First-principles data

| crystal | space group | theory | remark | ΔH_mix relative to V3Cr (P4/mmm) and Ta3Cr (P4/mmm) [meV atom⁻¹] |
|---|---|---|---|---|
| Ta2VCr | P4/mmm | LDA (VWN) | doubtful: it includes the strain energy of another functional's geometry | 2.846 |